Computed values

[DFT-r2SCAN] Ba2Cu2CoO2S2 (space group I4/mmm): bulk modulus = 85 GPa